Ba4N2I (R-3m) | r2SCAN+rVV10 | density: 5.07 g/cm³ | energy above competing phases: 9 meV/atom | cohesive energy: 3.86 eV/atom | states at Fermi level: 0.26 per eV per atom
Cs2BaTa2O7 (I4/mmm) | r2SCAN+rVV10 | density: 7.49 g/cm³ | cohesive energy: 6.39 eV/atom
ZrTiTaWN5 (R3m) | r2SCAN meta-GGA | density: 10.27 g/cm³ | cohesive energy: 6.75 eV/atom | states at Fermi level: 0.193 per eV per atom
Be2Co4Al2O11 (C2/c) | DFT (PBEsol) | density: 4.97 g/cm³ | energy above competing phases: 121 meV/atom
CsSn7Se14 (P-3) | r2SCAN+rVV10 | density: 4.34 g/cm³ | cohesive energy: 3.36 eV/atom | states at Fermi level: 0.225 per eV per atom
Ta3Sn2C2 (R-3m) | r2SCAN meta-GGA | density: 12.36 g/cm³ | energy above competing phases: 168 meV/atom | cohesive energy: 6.86 eV/atom | states at Fermi level: 0.39 per eV per atom
CoNi4Zn2Ga2Ge2 (Immm) | r2SCAN meta-GGA | density: 8.53 g/cm³ | cohesive energy: 3.82 eV/atom | states at Fermi level: 0.425 per eV per atom
KYNb2Cl12 (P4/mcc) | r2SCAN+rVV10 | density: 2.97 g/cm³ | energy above competing phases: 119 meV/atom | cohesive energy: 4.03 eV/atom
Rb2Mg7Mo12O32 (R-3m) | r2SCAN meta-GGA | density: 5.21 g/cm³ | energy above competing phases: 42 meV/atom | cohesive energy: 5.59 eV/atom
Hf4SiN2 (Cmcm) | r2SCAN meta-GGA | density: 12.45 g/cm³ | energy above competing phases: 85 meV/atom | cohesive energy: 7.02 eV/atom | states at Fermi level: 0.38 per eV per atom
SbIF2 (Pmn21) | r2SCAN+rVV10 | density: 4.47 g/cm³ | energy above competing phases: 84 meV/atom | cohesive energy: 3.22 eV/atom
Na2ZrTeO6 (R3) | r2SCAN meta-GGA | density: 4.54 g/cm³ | energy above competing phases: 41 meV/atom | cohesive energy: 4.92 eV/atom